Computed values

[HSE06 on r²SCAN geometries] amorphous InGaZnO4 of low density (5.24 g/cm³), O atom (bonded to 1 In and 2 Ga; 2.97 Å from the defect) at an O vacancy (charge 0; the missing O was bonded to 1 Ga and 2 Zn; nearest metals Ga at 1.6 Å, Zn at 1.7 Å, Zn at 2.1 Å, Zn at 2.9 Å and Ga at 3.0 Å) (remark: such values missed their lab check; a learned potential made the glass; includes a lasting rearrangement of the glass): quadrupole coupling C_Q of ¹⁷O = 6.07 MHz